formula, space group, system, functional, work function φ [eV]
(1 1 0) ScZr3Cu4 surface, "P4/mmm, no. 123", film 11.3 angstroms in thickness, optB88-vdW, 3.86
(1 1 0) ZrTiNbN3 surface, "I4mm, no. 107", film 8.8 angstroms in thickness, PBEsol, 2.73